| Crystal | System | Method | Remark | ¹⁷O QCC (C_Q) [MHz] |
|---|---|---|---|---|
| amorphous InGaZnO4 of low density (5.24 g/cm³) | O atom (bonded to 1 In and 2 Ga at 1.83 to 2.14 Å), defect-free, quenched sample 4 | HSE06 on r2SCAN geometries | such values missed their lab check; a learned potential made the glass | 3.93 |